Calculated properties

TaWAl₆ in P4/mmm
functional: DFT (PBEsol)
lattice constant a: 3.821 Å
lattice constant c: 8.356 Å

Sn3N4 in I41/amd, Ce substituting for Sn (6-fold site), 1 in 12
functional: r2SCAN meta-GGA
lattice constant a: 6.453 Å
lattice constant c: 9.108 Å
mean distance from the doped site to its 6 nearest neighbours: 2.320 Å
change in volume per atom: 2.520 %

GaVC₂ in R3m, W_{V} center, substitution level 1/7
functional: DFT (PBEsol)
remark: doubtful
lattice constant a: 3.295 Å
lattice constant c: 15.61 Å

BeZn₃S₃Se in R3m
functional: DFT (PBEsol)
lattice constant a: 3.746 Å
lattice constant c: 36.88 Å
density: 4.228 g/cm³
mean distance to the nearest neighbour: 2.247 Å
shortest distance between two atoms: 2.079 Å

Re2SiGe in P21
functional: DFT (PBEsol)
lattice constant a: 4.824 Å
lattice constant b: 4.824 Å
lattice constant c: 4.831 Å
density: 13.98 g/cm³
mean distance to the nearest neighbour: 2.425 Å
β of the conventional cell: 90.83 °

TaMoS₄, 2D sheet
functional: DFT (PBE)
lattice constant a: 3.276 Å
lattice constant b: 5.685 Å
height between the outermost atoms: 3.122 Å

buetschliite (K₂CaC₂O₆), Ba_{K} center, substitution level 1/8
functional: r2SCAN meta-GGA
lattice constant a: 5.386 Å
mean distance from the doped site to its 9 nearest neighbours: 2.808 Å

alpha-PbO2-type tin dioxide, Ga_{Sn} center, substitution level 1/8
functional: DFT (PBE)
lattice constant a: 4.728 Å
lattice constant b: 5.837 Å
lattice constant c: 5.285 Å
mean distance from the doped site to its 6 nearest neighbours: 2.035 Å
change in volume per atom: -1.465 %